| Crystal | Symmetry | System | Method | Remark | Reciprocal of the direction-averaged inverse hole effective mass [m0] |
|---|---|---|---|---|---|
| tetragonal carbon diselenide | P4_2/mnm | at 3 GPa | LDA | doubtful | 0.466 |